Formula, Symmetry, System, Method, Remark, Result
tetragonal Pb4 S1 Se1 Te2, I-4, -, MS1, doubtful: it includes the strain energy of another functional's geometry, formation energy -0.23 eV per atom
tetragonal Pb1 Ta3, I-42m, "-4.5% biaxial strain in (110), no Poisson relaxation", DFT (r2SCAN), -, mean distance to the nearest neighbour 2.713 Å; shortest distance from Ta to its first shell of neighbours 2.561 Å; longest distance from Ta to its first shell of neighbours 3.154 Å
rhombohedral Al4 O12 Ti3, R-3, -, DFT (r2SCAN), -, formation energy -3.31 eV per atom
triclinic S3 Sr2, P-1, -, HISS, -, computed smallest direct gap 3.014 eV
rhombohedral Al4 Ga1 Zn3, R-3m, -, hybrid DFT (HSE06), -, density of states within about 0.2 eV of the Fermi level 0.266 states/eV per atom
orthorhombic ordered In0.25Al0.75P, Amm2, -, DFT-PBEsol, -, volume 21.6 Å³ per atom
Pd4Mn5, Immm, -, DFT-PBEsol, not the ground state, bulk modulus 124 GPa
Mo4GaGeC2, P-6m2, -, DFT (r2SCAN), -, volume 13.3 Å³ per atom
hexagonal Mn3 Nb2 V1, P63/mmc, parallel (FM) spin order, rVV10, doubtful, net magnetic moment 0.35 μB per atom
hexagonal B2 Ce1 Cu3, P6/mmm, -, DFT-PBEsol, -, density of states within about 0.2 eV of the Fermi level 1.030 states/eV per atom
Sn2SSe, -, sheet, DFT-PBEsol, -, computed smallest direct gap 0.956 eV
cubic indium disilicate (In2Si2O7), Fd-3m, ε_biax = +1% in the (001) plane, revM06, -, computed smallest direct gap 6.255 eV
Zr2WTi2C5, R3m, "+2% uniaxial strain along [0001], other dimensions held", revTPSS, -, density of states within about 0.2 eV of the Fermi level 0.239 states/eV per atom
chalcopyrite CuBSe2, -, -, hybrid DFT (HSE06), -, onset of strong absorption (10 per μm) 3.650 eV; reflectance at 589 nm 23.07 %; refractive index at 589 nm 2.848; extinction coefficient at 589 nm 0.000; refractive index at 193 nm 2.103; extinction coefficient at 193 nm 1.837
triclinic C26H8Br2F14N2O4, P-1, at 2 GPa, PBE0, -, computed band gap 3.20 eV
tetragonal Al1 K2 O6 Ta1, P4/mmm, "P4/mmm ordered phase, 67% dissimilar pairs", MACE-MPA-0 (machine-learned potential), -, energy relative to the Fm-3m order 21.90 meV/atom